DFT-LDA run on K₂LiAs (space group R3m) finished: ΔH_f = -0.45 eV atom⁻¹
PET-OMat-S+D3(BJ) (machine-learned potential) run on ordered Sc₀.₇₅In₀.₂₅N (space group Pmmm), (010) plane strained biaxially by -2.4% finished: average volume per atom = 11.2 Å^3/atom
r2SCAN+D3(BJ) run on BaHfN₂ (space group I4̄2d) (remark: doubtful) finished: conduction-band effective mass = 0.84 m_e
PET-OMAD-S (machine-learned potential) run on ordered Ti₀.₅Zr₀.₅WN₂ (space group Amm2) finished: bulk modulus = 296 GPa